Computed values

With optB88-vdW//rev-vdW-DF2, we obtain for the elementary step CCHCO* + * → CHC* + CO* on Rh(111) (remark: the same calculation in rev-vdW-DF2 missed its lab check) an activation barrier from the adsorbed reactant of 0.55 eV.
Calculations on the Σ31 (651)[-111] symmetric tilt grain boundary in rock-salt TiN with LAK + Landauer transport (remark: the same calculation in r2SCAN missed its lab check on pure metals' clean boundaries) yield a specific resistance of 0.682 fΩ m², a mean electron reflection probability of 46.4 % and a Landauer conductance per area of 0.6804 ×10¹⁵ S/m².
With rev-vdW-DF2, we obtain for the reaction Ti(CH3NCH2)(N(CH3)2)Cl2* → Ti(N(CH3)2)Cl2* + CH3NCH2* on Al-terminated Al3Ti(110) (remark: this method puts whole depositions too far uphill) a reaction energy (each species adsorbed separately) of 0.21 eV.
Calculations on gaseous MnO3Cl⁻ (doublet, anion of: chlorotrioxomanganese) with ωB97X-D3(BJ) yield a highest Hirshfeld spin population on one O atom of 0.35 and a Hirshfeld spin population on the Cl atom of 0.00.